Computed values

Crystal, Method, Remark, Longest intra-adsorbate Hf-C bond length [Å], Longest intra-adsorbate C-C bond length [Å]
Hf(HN(CH3)2)(N(CH3)2)(NH2)Cp adsorbed on Hf/N-terminated HfN(100), rev-vdW-DF2, "some starts fell apart, so it may be short-lived", 2.33, 1.58